Simulation summary

GdFe2 in Fd-3m by DFT (PBEsol) -> density of electronic states g(E) within roughly 0.4 eV on either side of the Fermi level 1.156 states/eV per atom, spin polarisation near the Fermi level -27.98 %, maximum atom-resolved spin moment 6.742 μB